Calculated properties

Ca3PbO4 (space group Pm-3m) by a calculation of effective masses (r2SCAN on HSE06's structure, without spin-orbit coupling) -> lowest hole effective mass in any crystal direction 0.15 m₀, hole effective mass in the heaviest direction 0.15 m₀, splitting between the top two valence bands at the VBM 3.00 eV, smallest vertical gap to the next band up among states near the conduction band edge 0.00 eV, minimum VB1–VB2 splitting over states near the VBM 3.00 eV, larger of the average electron and hole effective masses in r2SCAN 0.78 m₀
β-Ga2Se3 (space group Cc) by a calculation of effective masses (r2SCAN on HSE06's structure, without spin-orbit coupling) -> lowest hole effective mass in any crystal direction 0.32 m₀, hole effective mass in the heaviest direction 4.99 m₀, splitting between the top two valence bands at the VBM 0.23 eV, smallest vertical gap to the next band up among states near the conduction band edge 0.54 eV, minimum VB1–VB2 splitting over states near the VBM 0.15 eV, larger of the average electron and hole effective masses in r2SCAN 0.78 m₀